| compound | method | specific interfacial energy [J m-2] |
|---|---|---|
| Ni2Ge on Ge(110) | r²SCAN | 0.784 |
| lithium/In2AsP(001) stack | r²SCAN | -2.61 |
| SrGe on Ge(001) | r²SCAN | 0.326 |
| trimolybdenum silicide/gallium arsenide (110) stack | r²SCAN | 1.59 |
| Gd3Si5/AlGaAs2(001) stack | r²SCAN | -0.139 |
| Pd2Ge on SiGe(001) | r²SCAN | 0.791 |
| niobium digermanide/silicon(111) stack | r²SCAN | 1.25 |
| holmium/aluminum antimonide (110) stack | r²SCAN | -1.91 |